{"formula": "anatase TiO2", "sg": "No. 141", "case": "Si_i center", "xc": "r2SCAN with HSE06 band edges", "remark": "further charges may be stable", "transition level above valence band (+4/+3) [eV]": 3.57, "transition level below conduction band (+4/+3) [eV]": 0.07, "transition level above valence band (+3/+2) [eV]": 3.60, "transition level below conduction band (+3/+2) [eV]": 0.04, "transition level above valence band (+2/+1) [eV]": 3.62, "transition level below conduction band (+2/+1) [eV]": 0.02}
{"formula": "Zn6PtRh", "sg": "No. 69", "xc": "r²SCAN", "field gradient Vzz (Pt) [×10²¹ V/m²]": -17.6, "field gradient's asymmetry (Pt)": 0.58}
{"formula": "α-SnS", "sg": "Pnma", "case": "S vacancy", "xc": "HSE06", "remark": "further charges may be stable", "transition level above valence band (+2/0) [eV]": 0.53, "transition level below conduction band (+2/0) [eV]": 0.65, "transition level above valence band (0/-2) [eV]": 1.14, "transition level below conduction band (0/-2) [eV]": 0.04}
{"formula": "scheelite-type YVO4", "sg": "I41/a", "case": "V on Y's site, in the growth that favours it most", "xc": "r2SCAN with HSE06 band edges", "formation energy with Fermi level in mid gap [eV]": 1.62}
{"formula": "MnMgTl2O6", "sg": "No. 146", "xc": "r2SCAN+SOC", "orbital moments (spins along [−0.57 −0.25 1], Mn) [μB]": -0.019, "orbital moments (spins along [0.11 1 0], Mn) [μB]": -0.014}
{"formula": "α-GeTe", "sg": "No. 160", "xc": "vdW-DF-cx", "bulk modulus [GPa]": 42, "measured": "bulk modulus 49.9 GPa"}
{"formula": "CrBeCsSe3", "sg": "No. 63", "xc": "r2SCAN+SOC", "magnetic anisotropy constant [MJ/m³]": 0.024, "magnetic anisotropy energy [meV per magnetic atom]": 0.022}
{"formula": "IrAg6Cl12", "sg": "No. 148", "xc": "r2SCAN+rVV10", "field gradient Vzz (Ag) [×10²¹ V/m²]": 3.63, "field gradient's asymmetry (Ag)": 0.67, "field gradient Vzz (Ir) [×10²¹ V/m²]": 0.83, "field gradient's asymmetry (Ir)": 0.00, "quadrupole coupling size (Ir) [MHz]": 16.4, "highest NQR line (Ir) [MHz]": 8.20}
{"formula": "Rh2Ni2Co3", "sg": "No. 12", "xc": "r2SCAN+SOC", "orbital moments (spins along [1 0 0.06], Ni) [μB]": 0.054, "orbital moments (spins along [1 0 0.06], Rh) [μB]": 0.059, "orbital moments (spins along b, Rh) [μB]": 0.064}
{"formula": "ordered Ga0.25Al0.75N", "sg": "No. 6", "xc": "r²SCAN", "remark": "signs depend on the cell's orientation", "second-harmonic coefficient (d11) [pm/V]": -1.63, "second-harmonic coefficient (d32) [pm/V]": -0.68, "second-harmonic coefficient (d33) [pm/V]": 0.64, "second-harmonic coefficient (d13) [pm/V]": -0.48, "second-harmonic coefficient (d12) [pm/V]": -0.41, "second-harmonic coefficient (d31) [pm/V]": -0.07}
{"formula": "a-AlO1.29N0.14/monolayer WSe2 insulator-semiconductor interface", "xc": "r²SCAN", "remark": "a learned potential made the glass; this method failed its lab check", "insulator density [g/cm³]": 3.122, "insulator's optical permittivity": 2.936}
{"formula": "V2FeO4", "sg": "No. 227", "xc": "r2SCANh", "net moment [μB per atom]": 0.00, "measured": "saturation moment per atom 0.279 μB (spinel)"}
{"formula": "Cu3Si", "sg": "No. 59", "xc": "r²SCAN", "lowest plasmon [eV]": 17.40}
{"formula": "Bi4Pt2Sr3", "sg": "No. 12", "xc": "r2SCAN+rVV10", "field gradient Vzz (Pt) [×10²¹ V/m²]": 18.7, "field gradient's asymmetry (Pt)": 0.48}
{"formula": "SnCrKSe4", "sg": "No. 6", "xc": "r2SCAN+SOC", "orbital moments (spins along [1 0 0.03], Cr) [μB]": -0.002, "orbital moments (spins along b, Cr) [μB]": -0.005}
{"formula": "AuK4OCl", "sg": "No. 63", "xc": "r2SCAN+rVV10", "field gradient Vzz (Au) [×10²¹ V/m²]": 0.59, "field gradient's asymmetry (Au)": 0.61, "quadrupole coupling size (Au) [MHz]": 7.80, "highest NQR line (Au) [MHz]": 4.14}
{"formula": "Ce2GeBr2", "sg": "No. 166", "xc": "r2SCAN+rVV10", "cohesive energy [eV/atom]": 4.76, "density [g/cm³]": 5.27}
{"formula": "C15H10CdO6", "sg": "No. 13", "case": "Cl_O center, 2e site (0, 0.51, 0.25), in equilibrium with the decomposition products of the host", "xc": "r2SCAN+rVV10 with HSE06 band edges", "remark": "further charges may be stable", "formation energy with Fermi level at valence band top (charge +1) [eV]": -0.16}
{"formula": "AuPd6Ge", "sg": "No. 123", "xc": "r²SCAN", "field gradient Vzz (Au) [×10²¹ V/m²]": 4.60, "field gradient's asymmetry (Au)": 0.00, "quadrupole coupling size (Au) [MHz]": 60.9, "highest NQR line (Au) [MHz]": 30.4}
{"formula": "InGaZnO4(11-20) with a PbSe(111) overlayer", "xc": "r2SCAN+rVV10 with HSE06 band edges", "remark": "this method missed its lab check", "conduction offset (film less substrate) [eV]": -0.43}
{"formula": "HfFeRhIn", "sg": "F-43m", "xc": "r²SCAN", "nearest neighbours (Rh–In) [Å]": 2.78}
{"formula": "Nb4Sr5O15", "sg": "No. 165", "case": "valence-band holes", "xc": "HSE06+SOC", "remark": "The holes are so heavy that they may hop rather than move in bands, which the calculation assumes", "Seebeck coefficient at 900 K (doping 1e+18 per cm³) [μV/K]": 848, "Seebeck coefficient at 900 K (doping 1e+19 per cm³) [μV/K]": 650, "Seebeck coefficient at 900 K (doping 1e+20 per cm³) [μV/K]": 451, "Seebeck coefficient at 900 K (doping 1e+21 per cm³) [μV/K]": 252}
{"formula": "pucherite (VBiO4)", "case": "Mo_V center, in the growth regime where the defect forms most readily", "xc": "r2SCAN with HSE06 band edges", "remark": "further charges may be stable", "formation energy with Fermi level in mid gap [eV]": -0.71}
{"formula": "CoLiRb2H6", "sg": "No. 164", "case": "at a temperature of 300 K", "xc": "r²SCAN", "four phonon percent of heat carrying phonons scattering": 7, "tunnelling percent of conductivity": 3}